Formula, Space group, System, Functional, Remark, Result
Ca7PtGa16Se16S16, P2, -, GGA-PBEsol, -, bulk modulus 36 GPa
In2P3N7 (101) surface, P-421m, -, r²SCAN, -, surface energy 1.3 J/m²
K2ZnSiSe4 (110) surface, I-42m, -, r²SCAN, -, surface energy 0.2 J/m²
PbF3, Cmme, -, r²SCAN+rVV10, -, density 7.70 g/cm³; energy above competing phases 9 meV/atom; cohesive energy 3.79 eV/atom
Sc3HfCu8, P4/mmm, -, r²SCAN, -, mean energy of a set of vacancies 1.42 eV
BaBeH4 (001) surface, Pnma, -, r²SCAN, -, ionization potential 5.7 eV
Hf2Bi, P63/mmc, (10-15) surface, GGA-PBEsol, -, surface energy 1.3 J/m²
Mo2ReGeSi5, I4mm, -, r²SCAN, -, density 8.07 g/cm³; energy above competing phases 90 meV/atom; cohesive energy 5.40 eV/atom; states at Fermi level 0.24 per eV per atom
Y2Ni2O7, Fd-3m, "(331) surface, no spin", r²SCAN+U, may be polar, surface energy 1.6 J/m²
Ag2Ir2O7, Imma, -, r²SCAN, -, density 9.21 g/cm³; cohesive energy 4.24 eV/atom; states at Fermi level 0.363 per eV per atom
TiTaFeCoAs2 (101) surface, P21/m, -, r²SCAN, -, work function 4.2 eV
Ag4Cd2Al3, P63/mmc, -, r²SCAN, -, net moment 0.0 μB per atom
MnPO4, C2/c, -, r²SCAN+U, -, largest atomic moment 3.32 μB; magnetisation 0.70 T; lead of parallel spins over the best other order 5 meV per magnetic atom
Ca3CdZnAs2S2, R-3m, -, DD-RSH-CAM with spin-orbit coupling, -, calculated excess of the least direct gap over the band gap by DD-RSH-CAM 0.11 eV
Ca2IrO4, P-62m, -, r²SCAN, -, elongation of the equilibrium shape 1.35; flatness of the equilibrium shape 1; share of the equilibrium shape on its main form of face 55 %; mean surface energy of the equilibrium shape 1.18 J/m²; formation energy of a 5 nm particle -2.131 eV per atom; sphericity of the equilibrium shape 0.93
Eu3Ru2H10, P-4m2, -, r²SCAN, -, density 5.67 g/cm³; energy above competing phases 180 meV/atom; cohesive energy 3.27 eV/atom; states at Fermi level 0.75 per eV per atom
Y3CuSiS7, P63, -, r²SCAN, -, net moment 0.0 μB per atom
Sc6HfNb5O24, P-1, -, r²SCAN, the magnetic order is undecided, largest atomic moment 0.39 μB; magnetisation 0.03 T; lead of parallel spins over the best other order 4 meV per magnetic atom
NaGdGe38Se8S32, P1, -, r²SCAN, the magnetic order is undecided, largest atomic moment 6.97 μB; magnetisation 0.04 T; lead of parallel spins over the best other order 0.0 meV per magnetic atom
AcTaO4, Cmc21, O vacancy (VO), "the study of a defect (r²SCAN, against HSE06's band edges)", -, mid-gap formation energy of an O vacancy at the oxygen-poor limit -2.26 eV
CrVSbO8, C2221, -, r²SCAN+rVV10, -, energy of formation -1.8 eV per atom
PbLa3Sb4Se4S8, P1, -, r²SCAN+rVV10, -, volume 25 Å³ per atom
Ca18OsO19, R-3, -, HSE, -, calculated band gap 3.4 eV
TiNb15Co16Ge12Si4, Pm, -, r²SCAN, -, energy of formation -0.5 eV per atom
NaTa7Sn2C6, P-6m2, -, r²SCAN, -, net moment 0.0 μB per atom
InNb2O5, Pnma, -, r²SCAN, the magnetic order is undecided, largest atomic moment 0.15 μB; magnetisation 0.05 T; size of the spin polarisation at Fermi level 24 %; lead of parallel spins over the best other order 0.0 meV per magnetic atom
CaBi2O6, I4/m, -, r²SCAN, with most of the surface rearranged, mean surface energy of the equilibrium shape 0.55 J/m²; share of the equilibrium shape on its main form of face 39 %; flatness of the equilibrium shape 1; elongation of the equilibrium shape 1.37; sphericity of the equilibrium shape 0.90; formation energy of a 5 nm particle -1.305 eV per atom
Sc3TiC2, R-3m, -, r²SCAN, -, energy of formation -0.6 eV per atom
CsCuWTe4, I-4, -, DD-r²SCANH with spin-orbit coupling, -, excess of the least direct gap over the band gap by DD-r2SCANH 0.35 eV
CaNi4As2, P42/mnm, -, r²SCAN, -, energy of formation -0.5 eV per atom
Gd4Si2O7S3 (001) surface, I41/amd, -, r²SCAN, -, surface energy 0.8 J/m²
LiFe2Ir4Ga, P4/mmm, (112) surface, r²SCAN, -, work function 4.8 eV